* thermal Rh ALD on a Rh(111) substrate with RhCp(CO)2 as the precursor, CH3CH2I as the first co-reactant and H2 as the second, doses: 10 Pa for 2 s then 100 Pa for 10 s then 100 Pa for 10 s, with 5 s purges: a mean-field microkinetic model on rev-vdW-DF2 (worse than guessing on published processes) (remark: this model missed its lab check; the model has no sink for the precursor's carbon, so any that stays limits growth; self-limited growth, with solid C favoured) net growth per cycle (GPC) of Rh at 200 °C 0.64 atoms/nm²